## Ba2LaTaO6 [C2/m]
DFT-PBE results
volume: 16 Å³ per atom

## ordered Si₀.₅Sn₀.₅ [Pmma]
DFT-PBE results
volume: 28 Å³ per atom

## AgAuO [Cmme], uniaxial strain ∥ [100]: +2.4%
DFT-PBEsol results
volume: 17 Å³ per atom

## YScO₃ [R32]
DFT-PBEsol results
volume: 13 Å³ per atom